Simulation summary

## HgMg₄SeTe₄ in I-4, #82
DFT (PBEsol) results
directionally averaged hole effective mass (harmonic mean): 0.399 m_0

## NaBiTi2O6 in Imm2
DFT (PBEsol) results
directionally averaged hole effective mass (harmonic mean): 1.366 m_0

## SrCaMgS3 in C2/c
r2SCAN+SOC results
directionally averaged hole effective mass (harmonic mean): 0.585 m_0

## CaMg₂NP in P4/mmm, #123
MS2 results
directionally averaged hole effective mass (harmonic mean): 0.136 m_0

## LiSTl in P4/nmm, #129
HSE06 hybrid DFT results
remark: doubtful
directionally averaged hole effective mass (harmonic mean): 0.754 m_0

## CdClIMgO₂Pb in Cm, #8
MS-B86bl results
remark: doubtful
directionally averaged hole effective mass (harmonic mean): 2.009 m_0

## AuLiRb₂Se₂ in C2/m, #12
WC results
directionally averaged hole effective mass (harmonic mean): 1.184 m_0

## AcNa₂S₂Te₂Y in P2/m, #10
r2SCAN meta-GGA results
remark: doubtful
directionally averaged hole effective mass (harmonic mean): 0.586 m_0

## Al₂As₃Ga in Pmn2₁, #31
r2SCAN meta-GGA results
directionally averaged hole effective mass (harmonic mean): 0.221 m_0

## Cl₂Cs₂F₂KRb in P2/m, #10
r2SCAN meta-GGA results
remark: doubtful
directionally averaged hole effective mass (harmonic mean): 4.803 m_0

## CsMg2GaSe4 in I-42m
r2SCAN+D3(BJ)-ATM results
directionally averaged hole effective mass (harmonic mean): 0.766 m_0

## ScInZnSe3 in Cmcm
r2SCAN+rVV10 results
directionally averaged hole effective mass (harmonic mean): 0.984 m_0

## RbMgCsF4 in I4mm
r2SCAN+D3(BJ) results
directionally averaged hole effective mass (harmonic mean): 1.984 m_0

## CaMg₂O₈P₂ in P-3, #147
r2SCAN meta-GGA results
remark: doubtful
directionally averaged hole effective mass (harmonic mean): 4.108 m_0

## Ga₂N₅Sc₃ in R3m, #160
r2SCAN+D3(BJ)-ATM results
directionally averaged hole effective mass (harmonic mean): 0.799 m_0

## CuGa₄InTe₈ in P-42m, #111
r2SCAN meta-GGA results
remark: doubtful
directionally averaged hole effective mass (harmonic mean): 0.264 m_0